First-principles data

compound & symmetry & system & method & remark & result \\
\hline
(10-10)-plane 180° domain wall of wz-Al$_{0.833}$Ca$_{0.083}$Hf$_{0.083}$N & - & IDB* zigzag wall, one random alloy configuration, 216-site supercell & r²SCAN+rVV10 & - & lattice constant a (of a single domain) 3.205 Å; lattice constant c (of a single domain) 5.040 Å \\
amorphous Al$_{2}$O$_{3}$/monolayer MoS$_{2}$ stack & - & O atom (bonded to 3 Al at 1.76 to 1.84 Å; 1.9 Å into the amorphous Al2O3 from the interface) in a stack & r²SCAN ΔSCF on HSE06+D3(BJ) geometries & atoms' shifts narrowly missed their lab check; one small model of the interface & core-level O 1s binding-energy shift (relative to the mean line inside the amorphous Al2O3) 0.18 eV \\
pair of neutral Mn and Cs atoms in vacuum & - & spin-polarized (unrestricted), lowest state found & scalar-relativistic r²SCAN & - & net number of unpaired spins (0.3 Å apart) 0.00; net number of unpaired spins (0.35 Å apart) 2; net number of unpaired spins (0.4 Å apart) 2; net number of unpaired spins (0.45 Å apart) 0.00; net number of unpaired spins (0.5 Å apart) 0.00; net number of unpaired spins (0.6 Å apart) 0.00 \\
a vacancy of O at the 180° domain wall on (11-20) in wurtzite ZnO & - & the armchair inversion boundary, charge +2, one defect per 116 Å² of wall & r²SCAN+rVV10 & not checked against measurements; uncorrected for its images' field, which can attract the wall & binding energy to the wall (positive if they attract) 0.196 eV; size of its energy difference between the two domains 0.000 eV \\
Ti (titanium) & #194 & phosphorus atoms randomly occupying titanium lattice sites, 3.1 defects per 100 lattice sites & PBEsol & - & density of states at the Fermi level 1.0 states/(eV atom) \\
the gas-phase dissociation ZrCl3(NHtBu)⁻ → ZrCl2(NHtBu) + Cl⁻ & - & - & ωB97M-V//ωB97X-D3(BJ) & not checked against measurements & dissociation energy at 0 K 2.51 eV \\
a free-standing (011) film of 8 cation layers cut from polar orthorhombic (Pca21) HfO2 & - & polar axis c, with 1 × (F⁻ added on the positive face and O replaced by F on the negative face) per 37 Å² cell & one-shot HSE06 on r²SCAN+rVV10 orbitals and geometries & not checked against measurements; the k-mesh can miss a band edge & ionisation energy (polarization's positive face) 8.97 eV; ionisation energy (polarization's negative face) 6.89 eV; electron affinity (polarization's positive face) 3.51 eV; electron affinity (polarization's negative face) 1.43 eV; theoretical band gap (counting any surface states) 5.5 eV \\
reaction between NH$_{3}$ and Al(OH)$_{2}$(OAl(OH)$_{2}$(H$_{2}$O))(H$_{2}$O) in water yielding Al(OH)$_{2}$(NH$_{2}$)(H$_{2}$O) and Al(OH)$_{3}$(H$_{2}$O) & - & 1 M undissociated species in pure water, implicit solvent only & ωB97M-V/SMD//B3LYP-D4 & checked against only a few measurements & Gibbs energy of reaction at 25 °C 10.4 kJ/mol; electronic energy of reaction 21.8 kJ/mol \\
gas-phase dissociation ZnEt2(OH2) → ZnEt2 + H2O & - & - & PBE0-D3(BJ)//ωB97X-D3(BJ) & not checked against measurements & bond dissociation energy at 0 K 0.19 eV \\
Pt(111)/wz-Al$_{0.67}$Sc$_{0.33}$N(0001)/Pt(111) heterostructure under short-circuit conditions & - & 8 cation planes thick, ordered alloy with zigzag chains of the rarer cation, fcc Pt strained to fit the film, abrupt single-domain model, with 1/3 N removed for each outermost cation at its top interface & PBEsol on r²SCAN+rVV10 geometries & not checked against measurements; a band edge may be pinned at the Fermi level & difference between the polarities in the two interfaces' mean electron barrier (polarized up minus down) -0.88 eV \\
pair of neutral Se and La atoms in vacuum & - & lowest electronic state found, head-on collision, vs. center-of-mass energy & scalar-relativistic LDA & not checked against measurements & distance of closest approach (at 1000 eV) 0.681 Å; distance of closest approach (at 3000 eV) 0.480 Å \\
gas-phase DEA reaction GeF$_{3}$Br + e⁻ → GeF$_{2}$Br + F⁻ & - & - & ωB97M-V//ωB97X-D3(BJ) & not checked against measurements & thermochemical threshold energy at 0 K 1.78 eV \\